Calculated properties

According to r²SCAN, CaCO$_3$ (calcium carbonate) (C2/m) has a computed minimum direct band gap of 5.130 eV.